DFT results

Within r²SCAN+U, CrFe₃O₆ (space group Cc) is found to have a density of 4.84 g/cm³.
Within DFT (PBE), Al₃Os (space group P4₂/mnm) is found to have a density of 6.29 g/cm³, an energy above competing phases of 48 meV/atom and a cohesive energy of 5.08 eV/atom.
ZrMnBe (space group Cmcm) (no spin) was studied in r2SCAN meta-GGA, where its density equals 6.39 g/cm³, its cohesive energy equals 4.24 eV/atom and its states at Fermi level equals 0.705 per eV per atom.
Within r2SCAN meta-GGA, ReFeCe₂N₆ (space group P2₁/c) is found to have a density of 8.92 g/cm³, an energy above competing phases of 126 meV/atom, a cohesive energy of 5.69 eV/atom and a states at Fermi level of 0.46 per eV per atom.
Within vdW-DF-cx, PbMg2I6 (space group R-3) is found to have a density of 5.10 g/cm³ and an energy above competing phases of 10 meV/atom.
Within optB86b-vdW, lutetium oxide iodide (space group P4/nmm) is found to have a density of 7.76 g/cm³ and an energy above competing phases of -87 meV/atom.
La2CrO2Br4 (space group P-1) was studied in r²SCAN+U, where its density equals 4.60 g/cm³ and its energy above competing phases equals 65 meV/atom.
Within r²SCAN+rVV10, Mn₃ReH₆ (space group R3̄m) is found to have a density of 7.39 g/cm³ and a cohesive energy of 3.17 eV/atom.
AlPbF₅ (space group C2/m) was studied in r²SCAN+rVV10, where its density equals 6.45 g/cm³, its energy above competing phases equals 53 meV/atom and its cohesive energy equals 4.92 eV/atom.
GaFe₂ (space group P6₃/mmc) was studied in DFT (PBE), where its density equals 8.04 g/cm³, its energy above competing phases equals 94 meV/atom, its cohesive energy equals 4.20 eV/atom and its states at Fermi level equals 0.92 per eV per atom.
Within r2SCAN meta-GGA, GaCuTh (space group I4₁md) is found to have a density of 9.55 g/cm³, an energy above competing phases of 40 meV/atom, a cohesive energy of 4.66 eV/atom and a states at Fermi level of 1.09 per eV per atom.
BiBa₂At (space group Fd3̄m) was studied in r²SCAN+rVV10, where its density equals 6.06 g/cm³ and its energy above competing phases equals -25 meV/atom.
Within r²SCAN+rVV10, KRu4P4 (space group Cmmm) is found to have a density of 4.86 g/cm³, a cohesive energy of 5.16 eV/atom and a states at Fermi level of 0.425 per eV per atom.
Within r²SCAN+rVV10, AlTlAs₂O₆ (space group P312) is found to have a density of 5.57 g/cm³, an energy above competing phases of 15 meV/atom and a cohesive energy of 4.74 eV/atom.
Within DFT (PBE), CsSrVO4 (space group P21/m) is found to have a density of 3.79 g/cm³, an energy above competing phases of -21 meV/atom and a cohesive energy of 5.50 eV/atom.
Within r2SCAN meta-GGA, RhK₃F₆ (space group Fm3̄m) is found to have a density of 3.23 g/cm³ and a cohesive energy of 3.92 eV/atom.